Calculated properties

With r2SCAN, we obtain for cubic K₂O₆TeTi in Fm3̄m, #225 (remark: doubtful) a hole mass (harmonic mean over directions) of 1.283 m_e.
With TM, we obtain for rhombohedral AlGaNP in R3m, #160 (-0.5% isotropic strain within the (0001) plane) an energy relative to the unstrained cell of 0.534 meV/atom and a mean in-plane stress, positive in tension of -1.115 GPa.
With PBEsol, we obtain for cubic Al₄NbZr in F4̄3m, #216 (-0.5% isotropic strain within the (001) plane) a density of states within about 0.2 eV of the Fermi level of 0.379 states/eV per atom, an energy relative to the unstrained cell of 0.788 meV/atom and a mean in-plane stress, positive in tension of -1.556 GPa.
With PET-MAD-S 1.6+D3(BJ) (machine-learned potential), we obtain for Mg2Cd4ZnSe7 in R3m a bulk modulus of 52 GPa.